DFT results

Compound  System  Method  Remark  ΔEf (q = 0) at a hydrostatic volume change ΔV/V0 = -1.5% [meV]  ΔEf (q = 0) at a hydrostatic volume change ΔV/V0 = +1.5% [meV]  Formation energy at -2% (001) biaxial strain relative to the unstrained crystal, q = 0 [meV]  Formation energy at +2% (001) biaxial strain relative to the unstrained crystal, q = 0 [meV]  ΔEf (q = 0) at -1% strain under uniaxial stress along [100] [meV]  ΔEf (q = 0) at +1% strain under uniaxial stress along [100] [meV]
cassiterite (SnO2)  In_Sn, lowest-energy configuration for each charge state  HSE06  the supercell may bias an open shell's anisotropy; not checked against measurements  110  -109  171  -165  15  -19